Calculated properties

Crystal  Case  Method  Remark  Result
amorphous InGaZnO<sub>4</sub> with a surface OH density of 6.9 nm⁻²  surface Ga atom (bonded to 3 O, and to O of the adsorbate; 1.1 Å below the adsorbate-free surface's top heavy atom) beside the adsorbed product of the step O-GaEt2* + H2O → O-GaEt(OH)* + C2H6 (earlier: GaEt3 binds at O-H and loses Et as C2H6), coverage = 0.86/nm2  PBEsol ΔSCF on r2SCAN+rVV10 geometries  its lab check passed, but had no case like this; one small patch, and a learned potential made the glass; the surface is metastable, as it has a lower form; its calibration, in a metal, may not carry over; the product may have lower forms  Ga 2p3/2 BE (vs. E<sub>vac</sub> of the adsorbate-free surface, one-point calibration to experiment) 1122.28 eV
the gas-phase dissociative electron attachment e⁻ + GaH2(NHtBu) → GaH2 + NHtBu⁻  -  CCSD(T)//ωB97X-D3(BJ)  not checked against measurements  0 K thermochemical limit for the reaction 3.03 eV